h-BN [P63/mmc, hexagonal], pair made of O substituting for N and O substituting for N (ON–ON), at the measured lattice, charge 0, C1 symmetry, atom: the defect's O with the shorter distance to its nearest B, with 2 B as neighbours by DFT-r2SCAN → largest principal self-force constant with all other atoms frozen 46.5 eV/Å², second-largest eigenvalue of the single-atom Hessian (all other atoms frozen) 24.4 eV/Å², minimum principal value of the onsite force-constant tensor Φ_ii (all other atoms clamped) 10.4 eV/Å²
4H-CSi [P63mc, hexagonal], pair made of N substituting for C and a C-on-Si antisite defect (NC–CSi), 4H polytype, charge 0, Cs symmetry, atom: the defect's N, with 3 Si as neighbours by DFT-r2SCAN → largest principal self-force constant with all other atoms frozen 30.3 eV/Å², second-largest eigenvalue of the single-atom Hessian (all other atoms frozen) 29.5 eV/Å², minimum principal value of the onsite force-constant tensor Φ_ii (all other atoms clamped) 10.7 eV/Å²
rutile GeO2 [P42/mnm, tetragonal], pair made of Si substituting for Ge and Al substituting for Ge (SiGe–AlGe), charge -1, C2v symmetry, atom: the defect's Si, with 6 O as neighbours by DFT-r2SCAN → largest principal self-force constant with all other atoms frozen 33.3 eV/Å², second-largest eigenvalue of the single-atom Hessian (all other atoms frozen) 25.8 eV/Å², minimum principal value of the onsite force-constant tensor Φ_ii (all other atoms clamped) 17.1 eV/Å²
2H-Se2W [P63/mmc, hexagonal], N substituting for Se (NSe), 2H polytype, at the measured lattice, charge 0, C3v symmetry, atom: the defect's N, with 3 W as neighbours by DFT-r2SCAN → largest principal self-force constant with all other atoms frozen 17.0 eV/Å², second-largest eigenvalue of the single-atom Hessian (all other atoms frozen) 16.9 eV/Å², minimum principal value of the onsite force-constant tensor Φ_ii (all other atoms clamped) 16.6 eV/Å²
monoclinic Ga2O3, pair made of Sn substituting for Ga and Be substituting for Ga (SnGa–BeGa), charge 0, at a 4-fold site of Ga and a 6-fold site of Ga, Cs symmetry, atom: the defect's Be, with 4 O as neighbours by DFT-r2SCAN → largest principal self-force constant with all other atoms frozen 17.0 eV/Å², second-largest eigenvalue of the single-atom Hessian (all other atoms frozen) 13.3 eV/Å², minimum principal value of the onsite force-constant tensor Φ_ii (all other atoms clamped) 6.03 eV/Å²
cubic O3Sc2, H interstitial defect (H(i)), charge -1, C3 symmetry, atom: the defect's H, with 4 Sc and 6 O as neighbours by DFT-r2SCAN → largest principal self-force constant with all other atoms frozen 5.64 eV/Å², second-largest eigenvalue of the single-atom Hessian (all other atoms frozen) 5.62 eV/Å², minimum principal value of the onsite force-constant tensor Φ_ii (all other atoms clamped) 3.13 eV/Å², decrease in harmonic zero-point energy on replacing hydrogen with deuterium 61 meV
cubic O3Y2 [Ia-3, cubic], N substituting for O (NO), charge +4, C1 symmetry, atom: the defect's N, with 2 O and 4 Y as neighbours by DFT-r2SCAN → largest principal self-force constant with all other atoms frozen 38.8 eV/Å², second-largest eigenvalue of the single-atom Hessian (all other atoms frozen) 27.1 eV/Å², minimum principal value of the onsite force-constant tensor Φ_ii (all other atoms clamped) 2.17 eV/Å²
bixbyite In2O3 [Ia-3, cubic], pair made of the O self-interstitial and the O self-interstitial (O(i)–O(i)), charge -2, C1 symmetry, atom: the defect's O nearest to In, with 4 In and 6 O as neighbours by DFT-r2SCAN → largest principal self-force constant with all other atoms frozen 17.8 eV/Å², second-largest eigenvalue of the single-atom Hessian (all other atoms frozen) 16.8 eV/Å², minimum principal value of the onsite force-constant tensor Φ_ii (all other atoms clamped) 11.7 eV/Å²
diamond (C), pair made of a N substitutional and a N substitutional (NC–NC), charge +1, D3d symmetry, atom: the other of the defect's two N, with 3 C as neighbours by DFT-r2SCAN → largest principal self-force constant with all other atoms frozen 44.5 eV/Å², second-largest eigenvalue of the single-atom Hessian (all other atoms frozen) 44.1 eV/Å², minimum principal value of the onsite force-constant tensor Φ_ii (all other atoms clamped) 30.4 eV/Å²